[r²SCAN+rVV10] LaNiSb2 (P4/nmm), (103) surface, no spin: work function = 4.0 eV
[DFT-r2SCAN] NiPdGe (P4/nmm), (111) surface, no spin: work function = 4.9 eV
[the study of adsorption in HSE06 (starting from r²SCAN's structures)] Cu23Ag17 (P1), (001) surface: DFT-HSE06 adsorption energy of atomic sulfur = -1.08 eV
[r²SCAN+rVV10] Ca₂LaN (P4/nmm): crystallographic density Dx = 3.35 g/cc, signed distance to the hull of all other phases (positive above) = 39 meV per atom, cohesive energy = 4.12 eV/atom, total density of states (TDOS) at EF = 0.58 per eV per atom
[r²SCAN+rVV10] ordered Mg₀.₅Cd₀.₅S (Pmc2₁): incompressibility = 62 GPa
[DFT-r2SCAN] Nd₂RhGe₃ (Pmm2): crystallographic density Dx = 7.68 g/cc, signed distance to the hull of all other phases (positive above) = 59 meV per atom, total density of states (TDOS) at EF = 0.41 per eV per atom
[r²SCAN+rVV10] Mg₂InSbN₄(010) surface (Pmn2₁): ionization energy = 5.2 eV
[DFT-HSE06] ordered Ba₀.₅Sr₀.₅Hf₀.₅Zr₀.₅O₃ (F-43m): calculated electronic band gap = 5.0 eV
[an optimally tuned hybrid with spin-orbit coupling] Na₃Sr₃GaAs₄ (P6₃mc): calculated electronic band gap = 1.3 eV
[DFT-r2SCAN] Ba₃V₂S₈ (R-3m): ε_elec from r2SCAN = 6.36
[r²SCAN+rVV10] YCuTeSe (P2₁/c), V_Cu× defect, copper-rich environment: defect formation energy = 0.2 eV
[DFT-r2SCAN] Mg₇Pt₂Au₂ (I4/mmm): net magnetization = 0.0 μ_B/atom
[r²SCAN+rVV10] ScTe₄ (P4/mcc): modulus of elasticity in shear = 21 GPa, Young modulus = 51 GPa
[DFT-r2SCAN] distorted infinite-layer CaFeO₂: E_f = -2.3 eV/atom
[the study of a defect (r²SCAN+rVV10, against HSE06's band edges)] In2AsP (P-4m2), interstitial F: mid-gap defect formation energy in the most favourable chemical-potential limit = 0.78 eV, interstitial formation energy at mid-gap (elemental reference) = -2.76 eV
[DFT-HSE06] H-LaBO₃: calculated min. direct gap = 6.56 eV, calculated E_gap with SO coupling = 6.23 eV, crystallographic density Dx = 5.11 g/cc, signed distance to the hull of all other phases (positive above) = 10 meV per atom; vs experiment: density 5.06 g/cm³ (high-temperature monoclinic, directly measured density)